Computed values

Crystal, Symmetry, Theory, Theoretical VBM–CBM gap [eV]
La2NiAl8, P4/mmm, revPBE, 0.00